Calculated properties

underdense amorphous InGaZnO4 of density 5.24 g/cm³, H atom (neighbours Zn at 1.65 Å (which has 3 O), In at 1.83 Å (4 O); nearest O at 2.75 and 2.96 Å) at an O vacancy holding one H (charge +1; as H on metal; the missing O was bonded to 2 In and 2 Zn; nearest metals Zn at 1.7 Å, In at 2.3 Å, Zn at 2.4 Å, In at 2.8 Å and Zn at 4.3 Å) by LAK on r²SCAN geometries (remark: such values missed their lab check, which had only other elements; a learned potential made the glass; includes a lasting rearrangement of the glass) -> quadrupole coupling C_Q of ²H 0.075 MHz, field-gradient asymmetry η 0.26